Calculated properties

Calculations on Zn₂Li₄P₂S (P3̄m1) with Meep, on r²SCAN+D4 with the gap of HSE06 yield a wire-grid PER at 248 nm of 49.4 dB and a transmission of the wire grid at 248 nm of 26 %.
Calculations on Ta2O3F3 (R-3m) (element: Ta) with r²SCAN yield a mean screening shift of the Ta 4f7/2 core level of -0.32 eV.
With r²SCAN, we obtain for the (105) surface plane of Ga₂CuMn₄ (I4/mmm) a surface formation energy of 1.45 J/m2.
With Boltzmann equation in r²SCAN, we obtain for TlTiO(AsO4) (Pna21) (temperature: 300) a mode-averaged phonon linewidth normalized by frequency at 300 K with the r2SCAN meta-GGA of 3.9 % and a r2SCAN coherence fraction κ_C/(κ_P + κ_C) at 300 K of 65 %.